DFT results

compound  symmetry  system  functional  remark  result
SiGe4C3  #121  +4.5% biaxial (100) strain at constant perpendicular cell length  HSE06  -  ⟨dNN⟩ 2.105 Å; shortest Ge nearest-neighbour distance 2.062 Å; maximum distance from Ge to its first-shell neighbors 2.337 Å
CoFe5  #38  lattice fixed to that of CoNi5  PBEsol  doubtful  ⟨dNN⟩ 2.439 Å; average Fe-site bond length (12 nearest neighbors) 2.450 Å
Sc3InN4  Pm-3m  +2% biaxial strain in the (001) plane, other dimensions held  PBEsol  -  ⟨dNN⟩ 2.262 Å; shortest N nearest-neighbour distance 2.262 Å; maximum distance from N to its first-shell neighbors 2.307 Å
Hg2Mn2SeTe3  #156  lattice fixed to that of Hg2Zn2SeTe3  r2SCAN  -  ⟨dNN⟩ 2.673 Å; average Mn-site bond length (4 nearest neighbors) 2.699 Å
C6H2Ga2Cl2O4  #2  +1.6% axial strain along [100] at fixed cross-section  HSE06+D3  -  ⟨dNN⟩ 1.438 Å; shortest Cl nearest-neighbour distance 2.123 Å; maximum distance from Cl to its first-shell neighbors 2.123 Å
K2Au  #191  lattice fixed to that of K2Cu  r2SCAN  -  ⟨dNN⟩ 3.468 Å; average Au-site bond length (14 nearest neighbors) 3.809 Å
Sr3Ga2As4  #15  +1.6% biaxial (100) strain at constant perpendicular cell length  HSE06  -  ⟨dNN⟩ 2.707 Å; shortest Ga nearest-neighbour distance 2.493 Å; maximum distance from Ga to its first-shell neighbors 2.567 Å
NaFeSb2O6  #146  lattice fixed to that of NaFeBi2O6  HSE06  -  ⟨dNN⟩ 2.041 Å; average Sb-site bond length (6 nearest neighbors) 2.209 Å
BeCu2PbSe4  #40  [010]–[001] shear strain: +1.5%  r2SCAN  -  ⟨dNN⟩ 2.362 Å; shortest Se nearest-neighbour distance 2.263 Å; maximum distance from Se to its first-shell neighbors 2.461 Å
CoIn2  Fddd  +1.5% uniaxial strain along [001], other dimensions held  r2SCAN  -  ⟨dNN⟩ 2.666 Å; shortest Co nearest-neighbour distance 2.661 Å; maximum distance from Co to its first-shell neighbors 2.750 Å
FePt4Ni4  #139  -2.4% axial strain along [100] at fixed cross-section  PBEsol  -  ⟨dNN⟩ 2.466 Å; shortest Ni nearest-neighbour distance 2.460 Å; maximum distance from Ni to its first-shell neighbors 2.696 Å
FeTlAl  #107  lattice fixed to that of FeGeAl  PBEsol  -  ⟨dNN⟩ 2.489 Å; average Tl-site bond length (10 nearest neighbors) 2.604 Å
Pd2Cu3In2  C2/m  on the lattice of Pd2Au3In2  PBEsol  -  ⟨dNN⟩ 2.787 Å; average Cu-site bond length (12 nearest neighbors) 2.901 Å
In4NP2As  #6  -3% biaxial (100) strain at constant perpendicular cell length  r2SCAN  -  ⟨dNN⟩ 2.334 Å; shortest As nearest-neighbour distance 2.564 Å; maximum distance from As to its first-shell neighbors 2.611 Å
NbSnPtTe6  R3  +2% biaxial strain in the (0001) plane, other dimensions held  r2SCAN+rVV10  -  ⟨dNN⟩ 2.759 Å; shortest Nb nearest-neighbour distance 2.776 Å; maximum distance from Nb to its first-shell neighbors 2.824 Å
S  #15  [010]–[001] shear strain: +4.5%  HSE06+D3  -  ⟨dNN⟩ 1.970 Å; shortest S nearest-neighbour distance 1.970 Å; maximum distance from S to its first-shell neighbors 2.143 Å
MnPbSb2O8  #65  lattice fixed to that of MnSnSb2O8  r2SCAN  -  ⟨dNN⟩ 1.992 Å; average Pb-site bond length (6 nearest neighbors) 2.144 Å
Pt2CoNiAl6  #6  +4.5% biaxial (001) strain at constant perpendicular cell length  r2SCAN  -  ⟨dNN⟩ 2.509 Å; shortest Pt nearest-neighbour distance 2.555 Å; maximum distance from Pt to its first-shell neighbors 3.025 Å
Ti4MoIr3  #139  lattice fixed to that of Hf4MoIr3  PBEsol  -  ⟨dNN⟩ 2.794 Å; average Ti-site bond length (8 nearest neighbors) 2.810 Å
YCo2P2  #129  lattice fixed to that of YRh2P2  r2SCAN  -  ⟨dNN⟩ 2.485 Å; mean distance between the Co site and its first-shell neighbors 2.355 Å
CuW3  #71  lattice fixed to that of TiW3  r2SCAN  -  ⟨dNN⟩ 2.698 Å; average Cu-site bond length (14 nearest neighbors) 2.929 Å
B2 CsBr  -  -2.4% biaxial (110) strain at constant perpendicular cell length  HSE06  -  ⟨dNN⟩ 3.685 Å; shortest Cs nearest-neighbour distance 3.685 Å; maximum distance from Cs to its first-shell neighbors 3.746 Å
Ga6AlN3As4  #44  [010]–[001] shear strain: +1.12%  r2SCAN  -  ⟨dNN⟩ 2.200 Å; shortest As nearest-neighbour distance 2.371 Å; maximum distance from As to its first-shell neighbors 2.395 Å
FeNi4Zn3  P4/mmm  +2% biaxial strain in the (001) plane, other dimensions held  PBEsol  -  ⟨dNN⟩ 2.503 Å; shortest Ni nearest-neighbour distance 2.476 Å; maximum distance from Ni to its first-shell neighbors 2.653 Å